Computed values

At the DFT-PBEsol level, ordered Sn$_{0.5}$Si$_{0.5}$O$_2$ (space group C2) shows an E$_f$ of -2.07 eV per atom.

According to DFT-PBE, OsNa$_2$Cl$_3$Br$_3$ (space group Fmm2) (remark: doubtful: it includes the strain energy of another functional's geometry) has an E$_f$ of -0.92 eV per atom.

At the DFT-PBEsol level, Ag$_2$MgSiS$_4$ (space group I-4) shows an E$_f$ of -0.67 eV per atom.

At the PET-MAD-S 1.6 (machine-learned potential) level, ordered Na$_{0.75}$Rb$_{0.25}$F (space group Cmmm) shows an E$_f$ of -2.86 eV per atom.